Q: What does DFT (PBEsol) give for monoclinic PbCdSe2O6 in Pm?
A: The electron effective mass m* is 1.13 m_e.

Task: estimate the DFT (PBE) result for orthorhombic Ga3As2Sb in Imm2 (biaxially strained by -3% in the (100) plane, cell otherwise fixed).
Answer: total energy per atom referenced to zero strain 20.92 meV per atom and average in-plane stress (tensile positive) -4.613 GPa